DFT results

formula  theory  remark  formation energy (against H2O(g), CH4(g) and H2(g)) [eV]
Rh(100) with adsorbed cyclo-CH(O)CHCHCHCHCH  RPBE//rev-vdW-DF2  the same calculation in rev-vdW-DF2 missed its lab check  7.67